DFT results

formula, space group, case, functional, remark, result
LaGa₂Si₂, P3̄m1, "point defect Sb(Si), substitution level 1/18", DFT (PBEsol), -, substitution energy -0.1 eV
KZrF5, Immm, "(001) surface, 13.7 Å film", vdW-DF2, doubtful: it includes the strain energy of another functional's geometry, surface energy 0.2 J/m²